Relaxed structures from a DFT study of a free-standing 0.18 nm thick (100) film of Mo3Si (Pm-3n); 1 atomic layer, both faces Mo/Si-terminated

They can include metastable forms, forms that only their symmetry keeps from distorting, and reference structures, such as a clean host or a free molecule. Many lattices were held, and may come from another functional.

A film (2 Mo and 1 Si atoms), relaxed in PBEsol:
3
Lattice="4.8891 0 0 0 4.8891 0 0 0 15" pbc="T T F"
Mo 3.394 0.177 7.048
Si 2.488 2.437 7.462
Mo 1.566 4.694 7.865

A film (2 Mo and 1 Si atoms), relaxed in PBEsol:
3
Lattice="4.8891 0 0 0 4.8891 0 0 0 15" pbc="T T F"
Mo 1.446 0 7.5
Mo 3.443 0 7.5
Si 2.445 2.445 7.5

A film (2 Mo and 1 Si atoms), relaxed in r2SCAN:
3
Lattice="4.8891 0 0 0 4.8891 0 0 0 15" pbc="T T F"
Mo 3.301 0.192 6.974
Si 2.648 2.497 7.558
Mo 1.5 4.619 7.842

A film (2 Mo and 1 Si atoms), relaxed in r2SCAN:
3
Lattice="4.8891 0 0 0 4.8891 0 0 0 15" pbc="T T F"
Mo 3.407 0.193 6.982
Si 2.48 2.436 7.454
Mo 1.561 4.679 7.939
